* Sr2FeTaO6 (C2/m), (11-1) slab: HSE06, as a correction to r2SCAN+rVV10 (remark: from the mean of two faces 2.4 eV apart; about 1.3 eV more on a face of like energy) ionisation energy by HSE06 5.80 eV, electron affinity by HSE06 2.16 eV